DFT results

| Formula | Symmetry | Theory | Formation energy [eV per atom] |
|---|---|---|---|
| W3RuIr2 | P4/mmm, #123 | DFT (PBEsol) | -0.18 |